Calculated properties

| Crystal | Symmetry | Theory | Energy relative to the rocksalt structure [meV/atom] |
|---|---|---|---|
| magnesium oxide (MgO) | No. 166 | r2SCAN meta-GGA | 66.34 |